Compound	Case	Theory	Remark	Energy of the adsorbed products relative to the separated reactants [eV]	ΔEr for non-interacting reactants going to non-interacting products [eV]
aminated m-HfO2(001) (3.8 μ-NH2 and 3.8 μ-OH per nm²)	reaction [C6H6N]* + MoO2Cl2 → Cl* + [C6H6N]MoO2Cl at a full inhibitor layer of aniline (bound by aniline + NH2* → C6H6N* + NH3; 3.8 per nm²), 1.06 nm² supercell	optB88-vdW//r²SCAN+rVV10	not checked against measurements; the slab has a lower form	-0.29	0.74